First-principles data

When H<sub>2</sub>S on α-cristobalite SiO<sub>2</sub>(101) with 4.9 OCH<sub>3</sub>/nm² (undissociated, 0.61 molecules/nm²) is calculated with r2SCAN+rVV10 (remark: not checked against measurements; distant slab atoms move, so it may depend on the cell's size), the electronic adsorption energy ΔE<sub>ads</sub>, exothermic negative is -0.31 eV.
When Rh(C2H4)2Cp adsorbed on Rh(111) precovered with 1.3 (Cp) per nm² (1.57 nm² cell) is calculated with optB88-vdW//rev-vdW-DF2 (remark: the same calculation in rev-vdW-DF2 missed its lab check on clean surfaces), the formation energy (against Rh(C2H4)2Cp(g)) is -1.09 eV and the shift in adsorption energy vs. the clean surface (positive if weaker) is 0.28 eV.